DFT results

formula & symmetry & case & functional & remark & result & experimental value \\
\hline
InGa3N3Sb & P3m1 & -1% biaxial strain in the (0001) plane & rev-vdW-DF2 & - & DOS near EF (about ±0.2 eV) 0.141 states/eV per atom; total energy per atom referenced to zero strain 3.060 meV/atom; average in-plane stress (tensile positive) -2.996 GPa & - \\
NbSTe & P-3m1 & - & PBE+D3(BJ) & - & DOS near EF (about ±0.2 eV) 0.613 states/eV per atom & - \\
Ge & - & - & PBEsol+SOC & - & DOS near EF (about ±0.2 eV) 0.018 states/eV per atom & - \\
Sn & Fm-3m & under uniaxial strain of +1.2% in the [111] direction & PW91 & - & DOS near EF (about ±0.2 eV) 0.531 states/eV per atom; mean Fermi velocity ⟨vF⟩ 14.96 10⁵ m/s & - \\
ordered Ru2Ge0.5Si0.5 & P-6m2 & 6 GPa & PBE & - & DOS near EF (about ±0.2 eV) 1.276 states/eV per atom; spin polarisation of the electronic states near the Fermi level -21.90 % & - \\
Pb5Sb & R32 & cell parameters taken from Hg5Sb & PBEsol & - & DOS near EF (about ±0.2 eV) 0.450 states/eV per atom & - \\
Ge3C & P3m1 & applied [1-100]–[0001] shear of +4.5% & LDA & - & DOS near EF (about ±0.2 eV) 0.194 states/eV per atom & - \\
NbSn2S5Se & P3m1 & - & optB88-vdW & - & DOS near EF (about ±0.2 eV) 0.288 states/eV per atom & - \\
Ge2Si3C3Sn2 & R3m & - & LDA & doubtful & DOS near EF (about ±0.2 eV) 0.150 states/eV per atom & - \\
VNbCN & P3m1 & +1.5% biaxial strain in the (11-20) plane & r2SCAN+rVV10 & - & DOS near EF (about ±0.2 eV) 0.515 states/eV per atom; mean Fermi velocity ⟨vF⟩ 3.423 10⁵ m/s & - \\
KI3 & I4/mmm & - & r2SCAN+D4 & doubtful & DOS near EF (about ±0.2 eV) 0.554 states/eV per atom & - \\
A15 Ti3Ir & - & - & PBEsol & - & DOS near EF (about ±0.2 eV) 1.345 states/eV per atom & - \\
MgFeGe & P-62m & - & PW91 & - & DOS near EF (about ±0.2 eV) 0.711 states/eV per atom; spin polarisation of the electronic states near the Fermi level -45.19 %; highest spin moment of any atom 1.850 Bohr magnetons & - \\
NbWSe4 & P-6m2 & - & rev-vdW-DF2 & - & DOS near EF (about ±0.2 eV) 0.470 states/eV per atom & - \\
FeNiB2 & Amm2 & +0.75% shear strain between [001] and [010] & vdW-DF2 & - & DOS near EF (about ±0.2 eV) 0.374 states/eV per atom; mean Fermi velocity ⟨vF⟩ 3.578 10⁵ m/s; spin polarisation of the electronic states near the Fermi level 12.61 %; highest spin moment of any atom 1.186 Bohr magnetons & - \\
Cd2SSe & R-3m & - & PBEsol & doubtful & DOS near EF (about ±0.2 eV) 0.136 states/eV per atom & - \\
Sr2ZrRuO6 & I4/m & cell parameters taken from Sr2HfZrO6 & r2SCAN & - & DOS near EF (about ±0.2 eV) 0.275 states/eV per atom; spin polarisation of the electronic states near the Fermi level -100 %; highest spin moment of any atom 1.471 Bohr magnetons & - \\
TaSnS2 & P63/mmc & +2% biaxial (0001) strain at constant perpendicular cell length & r2SCAN & - & DOS near EF (about ±0.2 eV) 0.302 states/eV per atom; total energy per atom referenced to zero strain 10.69 meV/atom; average in-plane stress (tensile positive) 3.894 GPa & - \\
NaCl-type AgF & - & +1% biaxial (110) strain at constant perpendicular cell length & PBEsol & doubtful & DOS near EF (about ±0.2 eV) 0.211 states/eV per atom & - \\
WC & Cmcm & under uniaxial strain of -3.6% in the [100] direction & PBEsol & - & DOS near EF (about ±0.2 eV) 0.407 states/eV per atom; mean Fermi velocity ⟨vF⟩ 7.485 10⁵ m/s; total energy per atom referenced to zero strain 24.14 meV/atom; uniaxial stress σ (positive in tension) -19.48 GPa & - \\
TiTaSi4 & F222 & - & LDA & - & DOS near EF (about ±0.2 eV) 0.255 states/eV per atom & - \\
PdSiAs & F-43m & - & PBEsol & - & DOS near EF (about ±0.2 eV) 0.531 states/eV per atom; mean Fermi velocity ⟨vF⟩ 6.842 10⁵ m/s & - \\
SnGe & F-43m & +1% uniaxial strain along [111], other dimensions held & RPBE & - & DOS near EF (about ±0.2 eV) 0.050 states/eV per atom & - \\
hcp Sc & P63/mmc & 3 GPa & r2SCAN & - & DOS near EF (about ±0.2 eV) 1.825 states/eV per atom; mean Fermi velocity ⟨vF⟩ 2.525 10⁵ m/s & - \\
Sn2SSe3 & P3m1 & - & PBE+D3(BJ) & - & DOS near EF (about ±0.2 eV) 0.404 states/eV per atom & - \\
Ge2Ga2Se5 & P-3m1 & - & rev-vdW-DF2 & - & DOS near EF (about ±0.2 eV) 0.180 states/eV per atom & - \\
HfSnSe4 & Cmmm & - & r2SCAN & - & DOS near EF (about ±0.2 eV) 0.138 states/eV per atom & - \\
Ga2NP & R-3m & - & rev-vdW-DF2 & - & DOS near EF (about ±0.2 eV) 0.289 states/eV per atom; mean Fermi velocity ⟨vF⟩ 8.443 10⁵ m/s & - \\
Na2ScBiSb & P4/nmm & at 1 GPa & LDA & - & DOS near EF (about ±0.2 eV) 0.835 states/eV per atom & - \\
eta-Cu2In & - & 5 GPa & PBEsol & - & DOS near EF (about ±0.2 eV) 0.186 states/eV per atom & - \\
delta-WN & - & -0.5% (11-20) biaxial strain & SCAN & - & DOS near EF (about ±0.2 eV) 0.471 states/eV per atom; mean Fermi velocity ⟨vF⟩ 7.555 10⁵ m/s; total energy per atom referenced to zero strain 1.428 meV/atom; average in-plane stress (tensile positive) -4.155 GPa & - \\
MnAs & P63/mmc & - & vdW-DF2 & - & DOS near EF (about ±0.2 eV) 0.537 states/eV per atom; mean Fermi velocity ⟨vF⟩ 4.393 10⁵ m/s; spin polarisation of the electronic states near the Fermi level -1.53 %; highest spin moment of any atom 3.563 Bohr magnetons & ordered moment = 2.7 μB (NiAs type, powder, for Mn, 293 K, magnetic form factor extrapolated to zero scattering vector, neutron diffraction) \\